{"compound": "CsZn2(BO3)Cl2", "space_group": "R32", "system": "holes", "method": "HSE06+SOC", "thermopower S with 1e+18 carriers/cm³ at 900 K [μV/K]": 762, "thermopower S with 1e+19 carriers/cm³ at 900 K [μV/K]": 564, "thermopower S with 1e+20 carriers/cm³ at 900 K [μV/K]": 365, "thermopower S with 1e+21 carriers/cm³ at 900 K [μV/K]": 167}
{"compound": "sodium lanthanum double sulfate (NaLa(SO4)2)", "space_group": "P-1", "system": "hole carriers", "method": "r2SCAN+SOC", "remark": "The holes are so heavy that they may hop rather than move in bands, which the calculation assumes", "thermopower S with 1e+18 carriers/cm³ at 900 K [μV/K]": 799, "thermopower S with 1e+19 carriers/cm³ at 900 K [μV/K]": 600, "thermopower S with 1e+20 carriers/cm³ at 900 K [μV/K]": 402, "thermopower S with 1e+21 carriers/cm³ at 900 K [μV/K]": 202}
{"compound": "Sr5P3F", "space_group": "P63/mcm", "system": "electrons as charge carriers", "method": "r2SCAN+SOC", "remark": "The undoped crystal's own electrons and holes change the coefficient by 10 μV/K or more up to 10¹⁸ per cm³ at 900 K, and the second set's often at heavier doping and lower temperature too. Those values hang on the gap, and on giving electrons and holes the same relaxation time. r2SCAN usually makes a gap too narrow. HSE06 gives these bands a gap of 1.51 eV", "thermopower S with 1e+18 carriers/cm³ at 900 K [μV/K]": -699, "thermopower S with 1e+19 carriers/cm³ at 900 K [μV/K]": -514, "thermopower S with 1e+20 carriers/cm³ at 900 K [μV/K]": -316, "thermopower S with 1e+21 carriers/cm³ at 900 K [μV/K]": -133}
{"compound": "Ca3WO6", "space_group": "C2/m", "system": "electrons", "method": "HSE06+SOC", "thermopower S with 1e+18 carriers/cm³ at 900 K [μV/K]": -760, "thermopower S with 1e+19 carriers/cm³ at 900 K [μV/K]": -562, "thermopower S with 1e+20 carriers/cm³ at 900 K [μV/K]": -364, "thermopower S with 1e+21 carriers/cm³ at 900 K [μV/K]": -174}
{"compound": "Zn4TeSe2S", "space_group": "I-42m", "system": "holes", "method": "HSE06+SOC", "thermopower S with 1e+18 carriers/cm³ at 900 K [μV/K]": 669, "thermopower S with 1e+19 carriers/cm³ at 900 K [μV/K]": 472, "thermopower S with 1e+20 carriers/cm³ at 900 K [μV/K]": 282, "thermopower S with 1e+21 carriers/cm³ at 900 K [μV/K]": 125}
{"compound": "MgBeTe2", "space_group": "I-42d", "system": "hole carriers", "method": "HSE06+SOC", "thermopower S with 1e+18 carriers/cm³ at 900 K [μV/K]": 644, "thermopower S with 1e+19 carriers/cm³ at 900 K [μV/K]": 447, "thermopower S with 1e+20 carriers/cm³ at 900 K [μV/K]": 255, "thermopower S with 1e+21 carriers/cm³ at 900 K [μV/K]": 101}
{"compound": "AgMoO3F", "space_group": "P21/m", "system": "electrons as charge carriers", "method": "r2SCAN+SOC", "thermopower S with 1e+18 carriers/cm³ at 900 K [μV/K]": -820, "thermopower S with 1e+19 carriers/cm³ at 900 K [μV/K]": -622, "thermopower S with 1e+20 carriers/cm³ at 900 K [μV/K]": -424, "thermopower S with 1e+21 carriers/cm³ at 900 K [μV/K]": -229}
{"compound": "pyrochlore scandium pyrosilicate", "system": "electrons as charge carriers", "method": "r2SCAN+SOC", "thermopower S with 1e+18 carriers/cm³ at 900 K [μV/K]": -920, "thermopower S with 1e+19 carriers/cm³ at 900 K [μV/K]": -722, "thermopower S with 1e+20 carriers/cm³ at 900 K [μV/K]": -523, "thermopower S with 1e+21 carriers/cm³ at 900 K [μV/K]": -325}
{"compound": "H-LaBO3", "space_group": "P21/m", "system": "holes", "method": "r2SCAN+SOC", "thermopower S with 1e+18 carriers/cm³ at 900 K [μV/K]": 721, "thermopower S with 1e+19 carriers/cm³ at 900 K [μV/K]": 523, "thermopower S with 1e+20 carriers/cm³ at 900 K [μV/K]": 326, "thermopower S with 1e+21 carriers/cm³ at 900 K [μV/K]": 146}
{"compound": "Cu2MgGeTe4", "space_group": "I-42m", "system": "electrons as charge carriers", "method": "HSE06+SOC", "thermopower S with 1e+18 carriers/cm³ at 900 K [μV/K]": -273, "thermopower S with 1e+19 carriers/cm³ at 900 K [μV/K]": -384, "thermopower S with 1e+20 carriers/cm³ at 900 K [μV/K]": -210, "thermopower S with 1e+21 carriers/cm³ at 900 K [μV/K]": -88}
{"compound": "MgZn2F6", "space_group": "P-31m", "system": "hole carriers", "method": "HSE06+SOC", "thermopower S with 1e+18 carriers/cm³ at 900 K [μV/K]": 873, "thermopower S with 1e+19 carriers/cm³ at 900 K [μV/K]": 675, "thermopower S with 1e+20 carriers/cm³ at 900 K [μV/K]": 477, "thermopower S with 1e+21 carriers/cm³ at 900 K [μV/K]": 283}
{"compound": "monocalcium gallate (CaGa2O4)", "space_group": "Ama2", "system": "electrons as charge carriers", "method": "r2SCAN+SOC", "thermopower S with 1e+18 carriers/cm³ at 900 K [μV/K]": -514, "thermopower S with 1e+19 carriers/cm³ at 900 K [μV/K]": -318, "thermopower S with 1e+20 carriers/cm³ at 900 K [μV/K]": -140}
{"compound": "Ag2S2O7", "space_group": "P-1", "system": "electrons", "method": "r2SCAN+SOC", "thermopower S with 1e+18 carriers/cm³ at 900 K [μV/K]": -549, "thermopower S with 1e+19 carriers/cm³ at 900 K [μV/K]": -352, "thermopower S with 1e+20 carriers/cm³ at 900 K [μV/K]": -168}
{"compound": "VBO4", "space_group": "I-4", "system": "electrons as charge carriers", "method": "r2SCAN+SOC", "remark": "The electrons are so heavy that they may hop rather than move in bands, which the calculation assumes", "thermopower S with 1e+18 carriers/cm³ at 900 K [μV/K]": -871, "thermopower S with 1e+19 carriers/cm³ at 900 K [μV/K]": -672, "thermopower S with 1e+20 carriers/cm³ at 900 K [μV/K]": -474, "thermopower S with 1e+21 carriers/cm³ at 900 K [μV/K]": -274}
{"compound": "Ge2Sb2S5", "space_group": "P-3m1", "system": "hole carriers", "method": "r2SCAN+SOC", "remark": "The undoped crystal's own electrons and holes change the coefficient by 10 μV/K or more up to 10²⁰ per cm³ at 300 K, up to 10²⁰ at 600 K and up to 10²¹ at 900 K, and the second set's often at heavier doping and lower temperature too. Those values, of which some even have their sign reversed, hang on the overlap, and on giving electrons and holes the same relaxation time. r2SCAN can close a real gap. HSE06 gives these bands a gap of 0.07 eV", "thermopower S with 1e+18 carriers/cm³ at 900 K [μV/K]": -52, "thermopower S with 1e+19 carriers/cm³ at 900 K [μV/K]": -51, "thermopower S with 1e+20 carriers/cm³ at 900 K [μV/K]": -37, "thermopower S with 1e+21 carriers/cm³ at 900 K [μV/K]": 49}
{"compound": "BiSbF8", "space_group": "P21/m", "system": "hole carriers", "method": "HSE06+SOC", "thermopower S with 1e+18 carriers/cm³ at 900 K [μV/K]": 793, "thermopower S with 1e+19 carriers/cm³ at 900 K [μV/K]": 595, "thermopower S with 1e+20 carriers/cm³ at 900 K [μV/K]": 396, "thermopower S with 1e+21 carriers/cm³ at 900 K [μV/K]": 196}